When the reaction RuCpEt(CO)2 → C9H9O2Ru* + H* (by C-H scission; RuCpEt(CO)2 = dicarbonyl(cyclopentadienyl)(ethyl)ruthenium) on bare Mo(110) (1.12 nm² cell) is calculated with RPBE//r²SCAN+rVV10 (remark: not checked against measurements), the E(adsorbed products) − E(separated reactants) is -1.72 eV.
When *CH2CH + *O → *C2H2 + *OH on Ru(10-15) is calculated with RPBE//rev-vdW-DF2 (remark: not checked against measurements), the ΔrE for separately adsorbed species is -0.27 eV.